Calculated properties

| compound | case | method | remark | ¹⁷O QCC (C_Q) [MHz] | asymmetry parameter η of the electric field gradient tensor |
|---|---|---|---|---|---|
| amorphous InGaZnO4 of low density (5.24 g/cm³) | O atom (bonded to 1 In, 1 Ga and 1 Zn; 2.89 Å from the defect) at interstitial H (charge -1; as H on metal; nearest metals In at 1.9 Å, In at 2.1 Å, Ga at 3.1 Å, Ga at 3.1 Å and Zn at 3.4 Å) | r2SCAN | such values missed their lab check; a learned potential made the glass; usually not the lowest form at this charge | 4.25 | 0.63 |